compound; space group; method; remark; result
WSi2(001) (I4/mmm) grown on SrS(100) (Fm-3m); -; r2SCAN+rVV10; -; "shortest distance across the interface 2.35 Å; interfacial dipole shift 1.81 eV"
BeO(0001)A (P63mc) covered by Rh(111) (Fm-3m); -; r2SCAN+rVV10 with HSE06 band edges; this method failed a lab check: a barrier's change between two metals on one substrate; "n-SBH 5.56 eV; p-SBH 4.03 eV"
LaCuO2(01-12) (R-3m)/BaSrTi2O6(110) (I4mm) [perovskite (100)] heterojunction; -; r2SCAN+rVV10 with HSE06 band edges; -; "valence-band offset (LaCuO2 minus BaSrTi2O6) 0.789 eV; conduction-band offset (LaCuO2 minus BaSrTi2O6) 1.30 eV"
rhombohedral BiMgCdInO6; R3; an estimate of the branch point (r2SCAN); -; E_BP − E_VBM 2.76 eV
GaP(110) (F-43m) covered by CuAl2(211) (I4/mcm), lattice match 2; -; r2SCAN+rVV10 with HSE06 band edges; this method failed a lab check: a barrier's change between two metals on one substrate; "n-SBH 1.30 eV; p-SBH 0.908 eV"
Fm-3m Al(111) on Pnma BaI2(001); -; r2SCAN+rVV10; -; "shortest distance across the interface 3.07 Å; interfacial dipole shift 0.388 eV"
PtCoO2(0001) (R-3m) grown on TiAl3(101) (I4/mmm), lattice match 2; -; r2SCAN+rVV10; -; "work of separation (WoS) 6.28 J/m^2; shortest distance across the interface 2.33 Å; junction contact potential 0.844 eV"
VTc(100) (Pm-3m) grown on SnF4(001) (I4/mmm); -; r2SCAN+rVV10; this method failed a lab check: work of separation; work of separation (WoS) 3.20 J/m^2
KF(100) (Fm-3m) grown on K3OI(100) (Pm-3m); -; r2SCAN+rVV10; -; "work of separation (WoS) 0.538 J/m^2; shortest distance across the interface 2.65 Å; interfacial dipole shift -0.614 eV"
LaBi(100) (Fm-3m) grown on SnO2(110) (P42/mnm); -; r2SCAN+rVV10; this method failed a lab check: work of separation; work of separation (WoS) 1.45 J/m^2
Fm-3m ZrO2(110) on F-43m CdTe(110); -; r2SCAN+rVV10; -; "work of separation (WoS) 0.696 J/m^2; shortest distance across the interface 2.12 Å; interfacial dipole shift -1.41 eV"
WB(001) (I41/amd) grown on HfN(100) (Fm-3m); -; r2SCAN+rVV10; -; "work of separation (WoS) 3.59 J/m^2; shortest distance across the interface 2.61 Å; junction contact potential 2.44 eV"